Calculated properties

Compound, Space group, Case, Functional, Result, experiment
Cu1 O1, #131, -, r²SCAN, thermal expansion coefficient along the a axis at 300 K 6.3 ppm/K; coefficient of linear thermal expansion (CLTE) parallel to b at 300 K 6.3 ppm/K; lattice thermal expansion coefficient (1/c)(dc/dT) at 300 K 4.0 ppm/K, Cu1 O1 (C2/c): linear thermal expansion coefficient 9.3 10⁻⁶/K (mean)
Fe3BO6, Pnma, at 600 K, r2SCAN+U, 50% thermal conductivity accumulation frequency at 100 nm grain size 90 1/cm; 90% thermal conductivity accumulation frequency at 100 nm grain size 262 1/cm, -